Calculated properties

anatase titanium(IV) oxide (100) surface (I4_1/amd, No. 141), 5.7 Å thin film by DFT (PBEsol) => ionisation energy 6.89 eV [lab value: TiO2 (anatase, I41/amd): ionisation energy 7.3 eV (valence band maximum relative to vacuum)]
InAlN2 (I-42d), (110) surface, 5.0 Å film by DFT (PBEsol) => ionisation energy 5.06 eV
silicon(IV) oxide, film with its surfaces parallel to the (0001) planes, about 7 Å thick, with sulfur in place of the outermost oxygen by DFT (PBEsol) => ionisation energy 7.13 eV
ScYCl6 (R3, No. 146), atomically thin sheet, 2L by HSE06 hybrid DFT (remark: doubtful: the reference from which the result counts may be unsound) => ionisation energy 9.16 eV
lanthanum orthoniobate (001) surface (I4_1/a, No. 88), 11.7 Å thin film by DFT (PBE) => ionisation energy 6.91 eV
PbBaH6 (11-20) surface (R-3m, No. 166), 7.2 Å thin film by DFT (PBEsol) => ionisation energy 4.69 eV
strontium dichloride (010) surface (Pnnm, No. 58), 6.6 Å thin film by HSE06@PBE => ionisation energy 8.57 eV
rhombohedral diantimony tritelluride, atomically thin sheet, 2L by r²SCAN+D3(BJ) => ionisation energy 4.83 eV
scandium sesquioxide (0001) surface (P-3m1, No. 164), 11.1 Å thin film by HSE06 hybrid DFT => ionisation energy 8.05 eV
4H-carborundum (10-10) surface, 8.0 Å layer with hydrogen surface passivation by MS2 => ionisation energy 5.32 eV
yttrium monoaluminate (11-20) surface (R-3c, No. 167), 8.0 Å thin film by DFT (PBE) => ionisation energy 6.37 eV
Al8Te4SeS3, neutral Se-on-Te antisite (site 1 of 2) in a sheet, 32-atom cell by DFT-LDA (remark: doubtful) => ionisation energy 5.48 eV
GaIn2Al3Te3Se3, atomically thin sheet by r2SCAN meta-GGA (remark: doubtful) => ionisation energy 5.70 eV
GaIn2P3 (100) surface (I-4m2, No. 119), 8.1 Å thin film by DFT-LDA => ionisation energy 5.37 eV
BiSbTe3, atomically thin sheet by DFT-LDA => ionisation energy 5.34 eV
CdMgSe2 (11-20) surface (R3m, No. 160), 4.3 Å thin film by HSE06 hybrid DFT => ionisation energy 6.69 eV